DFT results

With DFT (PBEsol), we obtain for a neutral missing Zn atom (site 3 of 3) in MgAu6Zn5 in C2/m (pure-element reservoirs, 24-atom supercell) a formation energy of 0.81 eV.
With r2SCAN+rVV10, we obtain for a neutral missing O atom (1-fold site) in SiBi3O7 in P63 (pure-element reservoirs, 44-atom supercell) a formation energy of 2.21 eV.
Calculations on a neutral native Au interstitial in Pd3Au8 in C2/m (33-atom cell, Au-rich growth conditions) with DFT (PBEsol) yield a formation energy of 4.32 eV.
Calculations on neutral antisite Ni on the P sublattice in YbNi4P2 in P42/mnm (pure-element reservoirs, 28-atom supercell) with DFT (PBEsol) yield a formation energy of 2.89 eV.
With OFR2, we obtain for neutral antisite Ir on the Ti sublattice in CaTi2IrO8 in Cmmm (pure-element reservoirs, 24-atom supercell) (remark: doubtful: it includes the strain energy of another functional's geometry) a formation energy of 6.63 eV.
Calculations on a neutral P vacancy (site 1 of 2) in Al3PAsSb in P1 (48-atom cell, from the pure elements) with r2SCAN meta-GGA yield a formation energy of 4.37 eV.
With r2SCAN+D3(BJ), we obtain for neutral antisite S on the Se sublattice (next to 3 Mo) in WMo3S4Se4 in P-6m2 (pure-element reservoirs, 36-atom supercell) a formation energy of -0.49 eV.
With DFT (PBEsol), we obtain for a neutral Pd vacancy (site 1 of 4) in Pd9CuIn2 in P4/mmm (24-atom cell, from the pure elements) a formation energy of 1.29 eV.